Simulation summary

PBEsol ΔSCF on r²SCAN+rVV10 geometries predicts that a surface W atom (bonded to 10 W, and to 2 Cl of the adsorbate; 0.1 Å above the adsorbate-free surface's top heavy atom) beside the adsorbed product of the step WCl4* → WCl3* + Cl* (earlier: WCl5 dissociates at its bond to Cl) on adsorbate-free W(110) (coverage 0.88 per nm²) (remark: its lab check passed, but had no case like this; the product may have lower forms) has a W 4f7/2 binding energy (referenced to the Fermi level, calibrated to one measured line) of 31.41 eV and a W 4f7/2 chemical shift referenced to the substrate's own W 4f7/2 line of 0.02 eV.